First-principles data

| Crystal | Symmetry | System | Method | Remark | Result | experimental value |
|---|---|---|---|---|---|---|
| Mn2VSi | Fm-3m | - | r²SCAN | - | formation energy -0.40 eV atom⁻¹ | - |
| Al8Mn4Gd | I4/mmm, #139 | - | r²SCAN | - | mean atomic volume 15.7 Å^3/atom | - |
| CoFeCr2As2 | I-42d, #122 | - | r²SCAN | - | theoretical density 7.03 g/cm³; decomposition energy (negative if stable) 254 meV atom⁻¹; cohesive energy Ec 3.77 eV atom⁻¹; DOS(EF) 0.53 per eV per atom | - |
| O3-TiNaS2 | - | - | r2SCAN+rVV10 | the magnetic order is undecided | site magnetic moment (max.) 0.76 μ_B; μ0M 0.00 T; magnitude of the spin polarization at the Fermi level 0.0 %; E(lowest non-FM order) − E(FM) -2 meV per magnetic atom | - |
| Li2MnSnSe4 | Pmn21 | - | r²SCAN | - | site magnetic moment (max.) 4.30 μ_B; μ0M 0.00 T; E(lowest non-FM order) − E(FM) -7 meV per magnetic atom | - |
| rock-salt BiGd | - | - | r2SCAN+rVV10 | - | mean atomic volume 31.9 Å^3/atom | - |
| AgGa2Cl8 | C2/m | - | r2SCAN+rVV10 | the magnetic order is undecided | site magnetic moment (max.) 0.38 μ_B; μ0M 0.00 T; E(lowest non-FM order) − E(FM) 0.0 meV per magnetic atom | - |
| K2SbF5 | Cmcm, #63 | - | r²SCAN | - | formation energy -2.83 eV atom⁻¹ | - |
| CoO2 | Pnnm, #58 | - | r²SCAN | - | magnetic moment 0.33 μB per atom | - |
| LaCoAlCmO6 | R3 | - | r2SCAN+U | the magnetic order is undecided | site magnetic moment (max.) 6.45 μ_B; μ0M 0.75 T; E(lowest non-FM order) − E(FM) 0.0 meV per magnetic atom | - |
| TaCrLiO6 | P-421m, #113 | - | r²SCAN | - | mean atomic volume 10.6 Å^3/atom | - |
| Pd4Ti2Ge3 | Amm2, #38 | - | GGA-PBE | - | modulus of rigidity 40 GPa; modulus of elasticity 111 GPa | - |
| HgCuCsS2 | Cmme, #67 | - | r2SCAN+rVV10 | - | mean atomic volume 26.6 Å^3/atom | - |
| C5N3Cl3 | Cmcm, #63 | - | r2SCAN+D4 | - | mean atomic volume 17.9 Å^3/atom | - |
| RbWO3 | Pm-3m | - | r²SCAN | - | mean atomic volume 12.5 Å^3/atom | - |
| Cd2GeSe4 | I-42m, #121 | - | r2SCAN+rVV10 | - | mean atomic volume 27.9 Å^3/atom | - |
| Bi8Se9 | R-3m, #166 | - | r2SCAN+rVV10 | - | mean atomic volume 29.8 Å^3/atom | - |
| SnVTi | Pnma, #62 | - | r²SCAN | - | magnetic moment 0.00 μB per atom | - |
| NaAuSe | Cmme | no spin | r2SCAN+rVV10 | - | theoretical density 6.48 g/cm³; cohesive energy Ec 3.21 eV atom⁻¹ | - |
| KVNiAs2 | I-4m2 | - | GGA-PBE | - | magnetic moment 0.00 μB per atom | - |
| BaMgAsH | P3m1 | - | r²SCAN | - | mean atomic volume 22.5 Å^3/atom | - |
| BiAuNa2 | Cmcm, #63 | - | GGA-PBE | - | formation energy -0.38 eV atom⁻¹ | - |
| LiF | Cmc21 | - | HSE | - | calculated minimum direct band gap 8.74 eV; theoretical density 1.93 g/cm³ | LiF (Fm-3m): band gap 13.6 eV (direct, at zone centre), density 2.64 g/cm³ (single crystal, 295.4 K) |
| K4RbCl5 | C2/m, #12 | - | r2SCAN+rVV10 | - | formation energy -2.23 eV atom⁻¹ | - |
| AgCuO2 | P21/c | - | r²SCAN | - | calculated minimum direct band gap 0.43 eV | - |
| full-Heusler Ni2HfSn | Fm-3m | - | GGA-PBE | - | formation energy -0.48 eV atom⁻¹ | - |
| Al4GdC4 | P-3m1, #164 | - | r²SCAN | - | site magnetic moment (max.) 6.90 μ_B; μ0M 0.65 T; magnitude of the spin polarization at the Fermi level 32 %; E(lowest non-FM order) − E(FM) 10 meV per magnetic atom | - |
| Cr3SeI7 | P3m1, #156 | - | r2SCAN+rVV10 | - | magnetic moment 0.82 μB per atom | - |
| OsFeBa2O6 | Fm-3m, #225 | - | GGA-PBE | - | magnetic moment 0.00 μB per atom | - |
| Ni5SrSb3 | Cmcm, #63 | compare: mixture | GGA-PBEsol | - | volume V from the PBE functional revised for solids (PBEsol) 17.42 Å^3/atom; PBEsol formation enthalpy ΔHf at 0 K -0.379 eV atom⁻¹ | - |
| CoVTa2B4 | Amm2, #38 | - | r²SCAN | - | magnetic moment 0.00 μB per atom | - |
| MoKCs2F6 | Fm-3m, #225 | - | r²SCAN | - | formation energy -2.95 eV atom⁻¹ | - |